{"compound": "β-Si3N4(0001) with 6.0 NH2 and 6.0 NH per nm²", "system": "reaction N-H* + TiCp(NMe2)3 → N-Ti(C5H5)(NMe2)2* + HNMe2 (first ligand exchange), 1.50 nm² cell", "method": "r²SCAN+rVV10", "highest occupied level of the slab (before the step, relative to vacuum) [eV]": -4.24, "lowest unoccupied level of the slab (before the step, relative to vacuum) [eV]": -0.54, "change in the cell's outward dipole (at the transition state, from the surface before the step) [e Å]": 0.19, "Hirshfeld charge of the reacting H atom (at the transition state) [e]": 0.05}